With r2SCAN+rVV10, we obtain for the reaction Hf-O + NH3 → Hf-NH2 + H-O of one molecule with one Hf-O bond in non-crystalline HfO2 (single representative site, originally r(Hf–O) = 2.25 Å, 6 O on the target Hf, 3 Hf on the leaving O, angles to the bond 106°/140°, molecule alongside prior to reaction) (remark: a learned potential made the glass; other bonds change too) a partial charge of the attacked hafnium from Bader analysis of 2.63 e, a net Bader charge on the departing O of -1.28 e, a q_Bader(N of the molecule) of -1.43 e and a net atomic charge of the transferred H from Bader analysis of 0.50 e.